Compound	System	Theory	Remark	²H quadrupole coupling constant C_Q [MHz]	EFG asymmetry parameter η
amorphous InGaZnO4 of low density (5.53 g/cm³)	H atom (neighbours In at 1.69 Å (which has 4 O); nearest O at 2.55 and 2.58 Å) at an O vacancy holding two H (charge 0; as two H on metals; the missing O was bonded to 2 In and 2 Zn; nearest metals In at 2.0 Å, Zn at 2.2 Å, In at 2.3 Å, Zn at 2.5 Å and Zn at 3.5 Å)	HSE06 on r2SCAN geometries	such values missed their lab check, which had only other elements; a learned potential made the glass	0.067	0.03